First-principles data

With PET-OMat-S (machine-learned potential), we obtain for CaHg3 (#221) a volume of 26.2 A^3/atom.